Calculated properties

SrBi2O4 (I4/mmm)
functional: r2SCAN+rVV10
magnetization M: 0.00 μB per atom